Computed values

Within r2SCAN meta-GGA, O interstitial in an amorphous In-Ga mixed oxide (In:Ga = 1:2 by moles of metal) (at a site where it rests at charge 0 as a peroxide ion, with O bonded to Ga at 2.01 Å, Ga at 2.10 Å, In at 2.45 Å, and O bonded to Ga at 1.94 Å, In at 2.33 Å, Fermi level at the conduction band minimum, against ½O2) (remark: a learned potential made the glass; not checked against measurements, and a related check on crystals missed; a single hole may be bound too weakly; one site in one model) is found to have an E<sub>form</sub>, charge state -1 of 0.04 eV.
Se on the O site in IGZO (#10) (ordered-cation model, O site with local environment Ga×1, In×3, mean 2.15 Å, N↑ − N↓ equivalent to 0 μB at q = +4 and 1 μB at q = +3) was studied in HISS + one-dimensional multiphonon theory with HSE06 coupling (remark: it has rearranged away from the named sites; one charge is never the lowest (negative U); an unsure charge correction; from an extrapolated curve; other routes probably dominate; such values missed their lab check badly, and real capture can be far faster), where its direct nonradiative multiphonon electron capture cross section at T = 300 K, initial charge state +4 equals 1.6e-15 cm².
Within r2SCAN meta-GGA, C at a vacancy trap site in copper (#225) (C coordinated by 5 Cu) (remark: not checked against measurements) is found to have a binding energy E<sub>b</sub> between the vacancy and the C interstitial (zero-point vibrations omitted, positive if binding is favourable) of 0.16 eV and a binding energy E<sub>b</sub> between the vacancy and the C interstitial (zero-point vibrations included, positive if binding is favourable) of 0.18 eV.
Within harmonic transition-state theory on r2SCAN+rVV10//rev-vdW-DF2, the elementary step N<sub>2</sub>H<sub>4</sub>* → NH<sub>2</sub>NH* + H* on O-covered Ru(0001) with 11.8 preadsorbed O atoms per nm² (lateral cell area: 1.02 nm²) (remark: the same calculation in rev-vdW-DF2 missed its lab check on clean surfaces' barriers; any barrier to entering the layer is left out) is found to have a common logarithm of the reaction probability per surface collision from the gas phase at 300 °C, layer blocking not included of -1.9.
AgO (P42/mmc) (r2SCAN structure) was studied in LAK, where its ρ₀λ product along a (constant mean free path approximation) equals 22.3 ×10⁻¹⁶ Ω m², its product of bulk resistivity and electron mean free path for current along c, with constant mean free path equals 12.8 ×10⁻¹⁶ Ω m² and its ρ<sub>0λ</sub> from the directionally averaged conductivity in the constant-mean-free-path approximation equals 17.9 ×10⁻¹⁶ Ω m².
The reaction CH3* → CH2* + H* (decomposition of an adsorbed fragment; the group's H moves to a surface C atom that is two bonds from its site) at two neighbouring top atoms (C-CH3 and bare C) on otherwise H-terminated 4H-SiC(000-1) (lateral cell area of 0.98 nm²) was studied in transition-state theory on RPBE//r2SCAN+rVV10 (remark: r2SCAN+rVV10 missed its lab check on barriers), where its log₁₀ of the first-order rate constant for barrier crossing at 1100 °C, in s⁻¹ equals 8.8, its log₁₀ of the first-order rate constant for barrier crossing at 1350 °C, in s⁻¹ equals 9.5 and its log₁₀ of the first-order rate constant for barrier crossing at 1600 °C, in s⁻¹ equals 10.0.
Within scalar-relativistic r2SCAN, an isolated Sb⁰–Pb⁰ atom pair (state: lowest found, energy reference: free atoms) (remark: not checked against measurements) is found to have an interaction potential at an internuclear distance of 0.4 Å of 8992.9 eV, an interaction potential at an internuclear distance of 0.45 Å of 6317.2 eV, an interaction potential at an internuclear distance of 0.5 Å of 4596.8 eV, an interaction potential at an internuclear distance of 0.6 Å of 2595.2 eV, an interaction potential at an internuclear distance of 0.7 Å of 1511.6 eV and an interaction potential at an internuclear distance of 0.8 Å of 916.1 eV.
Within r2SCAN-D4//ωB97X-D3(BJ), the gas-phase ligand-exchange reaction CrO<sub>2</sub>Cl<sub>2</sub> + Al(CH<sub>3</sub>)<sub>3</sub> → CrO<sub>2</sub>(CH<sub>3</sub>)Cl + Al(CH<sub>3</sub>)<sub>2</sub>Cl (remark: not checked against measurements) is found to have an activation enthalpy ΔH‡ at 298 K for the singlet pathway from isolated reactants of -12.2 kJ mol⁻¹.
Within r2SCAN meta-GGA, vacancy-compensated Mg-doped Pca2₁ Hf<sub>0.5</sub>Zr<sub>0.5</sub>O<sub>2</sub>, Mg on 3.12% of cation sites and vacancies on 1.56% of O sites (at zero stress, single quasirandom Zr<sub>16</sub>Hf<sub>15</sub>MgO<sub>63</sub> supercell without domain walls, tensor axes: 1 long axis, 3 along P (P = 0 in fluorite)) (remark: not checked against measurements) is found to have a piezoelectric strain constant d<sub>33</sub> of -1.4 pm/V, a piezoelectric strain constant d<sub>31</sub> of -3.6 pm/V, a piezoelectric strain constant d<sub>32</sub> of -2.5 pm/V, a piezoelectric strain constant d<sub>15</sub> of -3.6 pm/V, a piezoelectric strain constant d<sub>24</sub> of 7.9 pm/V and a film piezoelectric modulus d33,f under substrate clamping, along c of -3.11 pm/V.
Within B2GP-PLYP-D3(BJ)//ωB97X-D3(BJ), dissociative electron ionisation of an isolated RuH(CO)<sub>2</sub> molecule into RuH(CO)⁺, neutral CO and 2 outgoing electrons (remark: not checked against measurements) is found to have a thermochemical threshold E<sub>th</sub>(0 K) of 9.87 eV.
Within CCSD(T)//ωB97X-D3(BJ), the NHI + H⁺ + 2e⁻ channel in the electron ionization of gas-phase NH<sub>2</sub>I (remark: not checked against measurements) is found to have a thermochemical threshold E<sub>th</sub>(0 K) of 17.61 eV.
Within PBEsol ΔSCF on r2SCAN+rVV10 geometries, a Ti atom (bonded to 4 Cl, and to 3 O of the surface) of intact adsorbed TiCl4 on (0001)-oriented α-Al<sub>2</sub>O<sub>3</sub> with its surface hydroxylated to 15.3 bridging OH per nm² (surface coverage 0.73 nm⁻²) (remark: its lab check passed, but had no case like this; its calibration, in a metal, may not carry over; less sure, as electrons probably drifted into a level that the hole pulls down; less sure for a transition metal in a compound) is found to have a Ti 2p3/2 core-level binding energy (CLBE, from the surface's pre-adsorption vacuum level, aligned to one measured peak) of 461.62 eV.
Within ωB97M-V//ωB97X-D3(BJ), the gas-phase ion-pair formation e⁻ + VO(OiPr)2 → VO(OiPr)⁻ + OiPr⁺ (rearranged) + e⁻ (remark: not checked against measurements) is found to have a thermochemical threshold E<sub>th</sub>(0 K) of 8.54 eV.
Within PBE0-D3(BJ)//ωB97X-D3(BJ), the gas-phase dissociative electron attachment e⁻ + nHexNH2 → CH3CH2CH2CH2CH2 + CH2NH2⁻ (parent molecule: hexylamine) (remark: not checked against measurements) is found to have a thermochemical threshold E<sub>th</sub>(0 K) of 4.02 eV.
Within HISS, Co on the Hf site in HZO (#7) (total magnetization (μB): 2 for q = +1, 3 for q = 0, metastable minimum for q = 0) (remark: the same atoms are lower as another defect; a lower electronic state was found; this method missed its lab check) is found to have a (0/+1) level relative to the valence band maximum of 1.29 eV and a (0/+1) level's depth below the conduction band minimum of 5.21 eV.
Within r2SCAN+rVV10, acetic acid on clean Rh(111) (associative (non-dissociative) adsorption at 1.01 nm⁻²) is found to have a surface preparation energy (distortion to the adsorption geometry) of 0.06 eV, an E(adsorbate in adsorbed geometry) − E(relaxed free adsorbate) of 0.13 eV, an interaction energy between the distorted adsorbate and distorted surface of -1.20 eV and a nonlocal vdW term of the adsorption energy of -0.30 eV.
Within rev-vdW-DF2//r2SCAN+rVV10, the reaction [C6H6N]* + Ru(EtCp)2 → EtCp* + [C6H6N]Ru(EtCp) (Ru(EtCp)2 = bis(ethylcyclopentadienyl)ruthenium) at a full inhibitor layer of aniline (bound by aniline + OH* → C6H6N* + H2O; 4.2 per nm²) on a-HfO<sub>2</sub> with a surface OH coverage of 6.7 per nm² (slab cell with a surface area of 1.19 nm²) (remark: not checked against measurements; from a constrained structure, not a true saddle; one patch of a glass that a learned potential made) is found to have a transition-state energy relative to the separated reactants of 5.12 eV and an E<sub>TS</sub> − E<sub>IS</sub>, with the adsorbed state as initial state (IS) of 5.80 eV.
an isolated C⁰–Mn⁰ atom pair (state: lowest found, energy reference: free atoms) was studied in scalar-relativistic ωB97M-V (remark: not checked against measurements), where its interaction potential at an internuclear distance of 1.4 Å equals -1.628 eV.
Within GGA-PBEsol, wurtzite AlN with Mg on 25% of the cation sites and Ti on 25% of the cation sites (stress-free, one quasi-random Al24Mg12Ti12N48 cell, uniform polarization reversal through the layered hexagonal structure) (remark: not checked against measurements; probably an upper bound) is found to have a ferroelectric switching energy barrier of 27.4 meV per formula unit.
the reaction SiI3CH2CHCH2* → SiI2CH2CHCH2* + I* on Ni/Si-terminated NiSi(111) was studied in r2SCAN+rVV10//rev-vdW-DF2 (remark: not checked against measurements), where its energy change of the surface reaction, each species adsorbed on its own equals -1.98 eV.
Within rev-vdW-DF2//r2SCAN+rVV10, the reaction Si-H* + Ru(tmm)(CO)3 → Si-Ru(CO)3(tmm·H)* (Ru(tmm)(CO)3 = tricarbonyl(trimethylenemethane)ruthenium) at a full inhibitor layer of butylphosphonic acid (bound by BuPO3H2 + H* → PC4H10O3* + H2; 5.1 per nm²) on Si(100)-2×1:H, with a single H on every dimer atom (slab cell with a surface area of 1.18 nm²) (remark: not checked against measurements; a surface atom is drawn up, over an unknown barrier; from a constrained structure, not a true saddle; its electronic state is in doubt; other bonds change too) is found to have a transition-state energy relative to the separated reactants of 5.41 eV, an E<sub>TS</sub> − E<sub>IS</sub>, with the adsorbed state as initial state (IS) of 5.80 eV and a ΔE<sub>TS</sub> = E<sub>TS</sub>(with inhibitor) − E<sub>TS</sub>(without inhibitor), best site on each surface of 4.23 eV.
Within r2SCAN+rVV10//rev-vdW-DF2, Ir(CH<sub>3</sub>C(O)CC(CH<sub>3</sub>)O)(CO)<sub>2</sub>* → Ir(CO)<sub>2</sub>* + CH<sub>3</sub>C(O)CC(CH<sub>3</sub>)O* on Ir(111) (remark: the same calculation in rev-vdW-DF2 missed its lab check) is found to have a forward barrier E<sub>a</sub>,fwd, referenced to the adsorbed reactant of 0.46 eV.
C14 Laves phase CsNa<sub>2</sub> (r2SCAN-optimized geometry) was studied in r2SCAN+SOC, where its Sharvin conductance per unit area through the (0001) plane equals 0.163 ×10¹⁵ S/m², its Sharvin conductance per unit area through the (10-10) plane equals 0.201 ×10¹⁵ S/m², its Sharvin conductance per unit area through the (11-20) plane equals 0.201 ×10¹⁵ S/m² and its Sharvin conductance per unit area through the (10-11) plane equals 0.213 ×10¹⁵ S/m².
Within transition-state theory on r2SCAN+rVV10 (no better than guessing on published processes), the initial uptake of tetrakis(dimethylamido)hafnium after the inhibitor N,N-dimethylaniline (100 Pa; a layer with a one-molecule gap in each cell wherever it stays) on pristine W(110) compared with an amorphous Si<sub>3</sub>N<sub>4</sub> surface carrying 4.3 NH<sub>2</sub> and 4.3 NH groups per nm² (partial pressure of the precursor: 10 Pa) (remark: this method missed its lab check on sticking probabilities; first steps on ideal surfaces, not a film's selectivity; one patch of a glass that a learned potential made; the slab has a lower form; this approach missed its lab check on selectivity; uptake on W(110) is rough) is found to have a log10 of the ratio of the uptake rate on W(110) to that on Si<sub>3</sub>N<sub>4</sub> at 150 °C of 0.7, a log10 of the ratio of the uptake rate on W(110) to that on Si<sub>3</sub>N<sub>4</sub> at 250 °C of 0.7 and a log10 of the ratio of the uptake rate on W(110) to that on Si<sub>3</sub>N<sub>4</sub> at 350 °C of 0.5.